Sr2Zn (I4/mmm, No. 139) by r2SCAN meta-GGA => plasma energy 3.39 eV, square root of the mean-square Fermi velocity 5.94 ×10⁵ m/s, product of electrical resistivity ρ and carrier mean free path λ 27.6 ×10⁻¹⁶ Ω m², lowest Drude plasma frequency 3.20 eV, largest intraband plasma frequency 3.48 eV, figure of merit ρλ along the optimal transport axis 24.3 ×10⁻¹⁶ Ω m²
MgSiAs2 (001) (I-42d)/AlAs (100) (F-43m) stack, fit 2 by r2SCAN+rVV10 (remark: not checked against measurements) => electron barrier from AlAs into MgSiAs2 0.01 eV
Rb2PtI6 (Fm-3m) by HSE06 with spin–orbit coupling => Seebeck coefficient α at 600 K without doping -468 μV/K, Seebeck coefficient α at 900 K without doping -336 μV/K
TaVCoPt (Pmmm) by r2SCAN meta-GGA => EFG tensor eigenvalue Vzz for Pt -10.9 ×10²¹ V/m², EFG asymmetry parameter η at the Pt site 0.21
PuGeOSe2 (P21/m) by r2SCAN meta-GGA => formation energy relative to the convex hull 24 meV per atom
PaNpO4 (P4/mmm, No. 123) by r2SCAN meta-GGA => DOS(EF) 0.14 per eV per atom, bare linear specific-heat coefficient γb 2.04 mJ/(mol K²)
Ba2Ir2In (Immm, No. 71), 193Ir Mössbauer spectroscopy by r2SCAN meta-GGA => quadrupole splitting ΔEQ of Ir -2.06 mm/s, EFG tensor eigenvalue Vzz for Ir -12.0 ×10²¹ V/m², EFG asymmetry parameter η at the Ir site 0.87
Ti3Co2Ir (P4/mmm) by r2SCAN with spin–orbit coupling => magnetic anisotropy energy density -0.29 MJ/m³, MAE -0.075 meV per magnetic atom
Nb2Mn3Fe (C2, No. 5) by r2SCAN meta-GGA => formation energy relative to the convex hull 44 meV per atom
Rb2S (111) (Fm-3m)/Ge4As2Te7 (0001) (R-3m) stack by r2SCAN+rVV10 with HSE06 band edges => hole barrier from Rb2S into Ge4As2Te7 -0.35 eV, electron barrier from Ge4As2Te7 into Rb2S 2.49 eV
Bi3InTe6 (R3m, No. 160), free carriers (electrons) by HSE06 with spin–orbit coupling => (PF/τ)_max (300 K, abs(S) ≥ 100 μV/K) 1.4 ×10¹⁰ W/(m K² s), (PF/τ)_max (600 K, abs(S) ≥ 100 μV/K) 12 ×10¹⁰ W/(m K² s)
CoW2Cl10 (Cc) by HSE06 hybrid DFT => calculated energy band gap 0.39 eV
FeCo8 (I4/mmm, No. 139) by r2SCAN with spin–orbit coupling => local orbital moment on Fe for spin quantisation along the c axis 0.060 μB, orbital moment μL of Fe for spins parallel to the a axis 0.058 μB
BaCu2SnSeS3 (P1, No. 1) by r2SCAN+rVV10 => root-mean-square displacement of sulfur atoms along a at 298 K 0.108 Å, b-axis RMS displacement of S at 298 K 0.126 Å, u_rms of S along c at 298 K 0.105 Å
SrScPt2 (R-3m, No. 166) by r2SCAN meta-GGA => EFG tensor eigenvalue Vzz for Pt 1.33 ×10²¹ V/m², EFG asymmetry parameter η at the Pt site 0.00
Ca2Ag3Au4 (Fmmm, No. 69) by r2SCAN meta-GGA => abs(CQ) for Au 253 MHz, frequency of the uppermost Au NQR line 127 MHz
RbZn(HSeO3)2Br (P2/c), at 300 K by r2SCAN meta-GGA => intragranular κ_lat along the b axis (grain size 100 nm) 0.54 W/(m K)
SiO2 (100) (I-42d)/Lu2O3 (110) (Ia-3) by r2SCAN+rVV10 => ideal work of separation 1.31 J m-2, interfacial dipole 1.44 eV
C4H14Li2O12P4 (C2/c, No. 15), holes by HSE06 with spin–orbit coupling => Seebeck coefficient (1e+18 cm⁻³ doping, 300 K) 699 μV/K, Seebeck coefficient (1e+19 cm⁻³ doping, 300 K) 501 μV/K, Seebeck coefficient (1e+20 cm⁻³ doping, 300 K) 305 μV/K, Seebeck coefficient (1e+21 cm⁻³ doping, 300 K) 117 μV/K
Au2PdAl (Cmcm, No. 63) by r2SCAN meta-GGA => EFG tensor eigenvalue Vzz for Au -12.6 ×10²¹ V/m², EFG asymmetry parameter η at the Au site 0.52, abs(CQ) for Au 167 MHz, frequency of the uppermost Au NQR line 87.1 MHz
SmBiO3 (C2/m, No. 12) by HSE06 hybrid DFT (remark: 4f levels left out) => calculated SOC-corrected band gap 3.11 eV, calculated direct gap Eg,dir with spin-orbit coupling included 3.30 eV
C17H14N2O4 (P-1, No. 2) by r2SCAN+rVV10 shifted to the HSE06 gap => constringence 11
Sr2InGaS5 (Cmc21, No. 36) by r2SCAN meta-GGA => root-mean-square displacement of gallium atoms along a at 298 K 0.092 Å, b-axis RMS displacement of Ga at 298 K 0.106 Å, u_rms of Ga along c at 298 K 0.099 Å, root-mean-square displacement of sulfur atoms along a at 298 K 0.098 Å, b-axis RMS displacement of S at 298 K 0.117 Å, u_rms of S along c at 298 K 0.102 Å
Ca8ZnIn2 (Immm, No. 71) by r2SCAN meta-GGA => formation energy relative to the convex hull 87 meV per atom, cohesive energy of the solid 2.33 eV/atom, DOS(EF) 0.44 per eV per atom, bare linear specific-heat coefficient γb 11.4 mJ/(mol K²), crystal density 2.85 g cm⁻³